Calculated properties

Crystal	Symmetry	Case	Theory	Remark	Result
Cu$_{6}$Th$_{5}$	Cmmm	-	DFT-r2SCAN	-	net moment 0.00 μB per atom
Y$_{2}$Se	Cmcm	(011) slab	DFT-r2SCAN	-	surface energy 0.99 J/m²
InZn$_{5}$Ti$_{6}$	P4/mmm	-	Meep, on r2SCAN	-	wire-grid extinction ratio at 193 nm 27.2 dB; wire-grid transmittance at 193 nm 29 %
Sn$_{2}$Cd$_{2}$SbP$_{3}$	C2	-	DFT-r2SCAN	-	lattice thermal conductivity in its best direction at 300 K by the Boltzmann equation in r2SCAN 9.80 W/(m K)
Rh$_{2}$Zr$_{4}$N	Fd$\bar{3}$m	-	DFT-r2SCAN	-	bulk modulus 176 GPa
Y$_{8}$C$_{3}$N	R$\bar{3}$m	-	DFT-PBEsol	the magnetic order is undecided	net moment 0.12 μB per atom
Sc$_{6}$AsSe$_{5}$	C2/m	(131) slab	DFT-r2SCAN	-	surface energy 0.55 J/m²
TiTa2Nb2	R-3m	-	isotropic Eliashberg theory in PBEsol, with spin-orbit coupling	-	superconducting temperature by isotropic Eliashberg theory, with spin-orbit coupling 13.3 K
SrCa$_{4}$P$_{3}$O$_{12}$F	P6$_{3}$	(0001) slab	DFT-r2SCAN	-	surface energy 0.70 J/m²
Zn$_{2}$GeSe$_{4}$	I$\bar{4}$2m	-	DFT-r2SCAN	-	shear modulus 24 GPa; Young's modulus 60 GPa
lanthanum monosilicate (La$_{2}$SiO$_{5}$)	P2$_{1}$/c	-	PBE0	-	electronic permittivity 3.42; lowest optical vibration at Γ 87 cm⁻¹; highest vibration at Γ, with the longitudinal shift 1043 cm⁻¹
Au$_{2}$Ni$_{4}$Si$_{7}$	C2/m	-	DFT-r2SCAN	-	net moment 0.00 μB per atom
SnGa$_{2}$MgN$_{4}$	Pmn2$_{1}$	carriers: electrons	PBEsol, with HSE06's band energies	-	electron mobility from full matrix elements, along the best axis 1400 cm²/(V s); weighted electron mobility, the mobility times the density-of-states mass to the power 3/2 110 cm²/(V s); momentum relaxation time of electrons 150 fs; size of the Seebeck coefficient with 10¹⁸ electrons per cm³, by that model 250 μV/K; acoustic phonons' share of the electrons' resistance, to the nearest 5% 25 %; electrons' density-of-states mass on HSE06's bands 0.20 mₑ
ZrGe2O6	P-31m	temperature: 300, grain: 1	Boltzmann equation in r2SCAN	-	mean lattice thermal conductivity at 300 K by the Boltzmann equation in r2SCAN 17.13 W/(m K); lattice thermal conductivity in its worst direction at 300 K by the Boltzmann equation in r2SCAN 15.90 W/(m K); ratio of the best direction's lattice thermal conductivity to the worst's at 300 K by the Boltzmann equation in r2SCAN 1.12; mean width of the phonons, as a share of their frequency, at 300 K by the Boltzmann equation in r2SCAN 1.20 %; share of the lattice thermal conductivity that is tunnelling between modes at 300 K by the Boltzmann equation in r2SCAN 2.57 %; mean lattice thermal conductivity in grains of 1 nm at 300 K by the Boltzmann equation in r2SCAN 1.65 W/(m K)
In$_{5}$MgO$_{8}$	F$\bar{4}$3m	(100) slab	DFT-r2SCAN	-	surface energy 0.72 J/m²
ordered Sb$_{2}$Te$_{1.5}$S$_{1.5}$	Pmc2$_{1}$	-	an independent-particle absorption spectrum (r2SCAN, shifted to HSE06's gap)	-	calculated height of the onset of absorption above the band gap 0.29 eV; birefringence at 589 nm 1.015; refractive index at 589 nm 5.85
Bi$_{3}$Se$_{4}$	R$\bar{3}$m	-	optB88-vdW	-	density 7.52 g/cm³; energy above competing phases 54 meV/atom; states at Fermi level 0.38 per eV per atom
ordered In$_{0.25}$Al$_{0.75}$P	P$\bar{4}$3m	-	DFT-r2SCAN	-	volume 21.7 Å³ per atom
InYTe$_{3}$	Ama2	-	DFT-HSE06	-	calculated least direct gap 1.58 eV
RuV$_{8}$	I4/mmm	-	anisotropic Eliashberg theory in r2SCAN	-	superconducting temperature by anisotropic Eliashberg theory in r2SCAN, with any correction for spin-orbit coupling 11.9 K
tetragonal RbNdTe4	P4/nbm, no. 125	-	DFT-r2SCAN	4f moments left out	net moment 0.00 μB per atom
Zn$_{2}$GeS$_{4}$	I$\bar{4}$2m	-	r2SCAN+rVV10	-	bulk modulus 50 GPa
Mo$_{4}$Nd$_{2}$O$_{15}$	P$\bar{1}$	(101) slab	DFT-r2SCAN	-	surface energy 0.43 J/m²
WTa$_{5}$	C2/m	-	r2SCAN+rVV10	-	density 17.23 g/cm³; energy above competing phases 9 meV/atom; cohesive energy 8.38 eV/atom; states at Fermi level 1.02 per eV per atom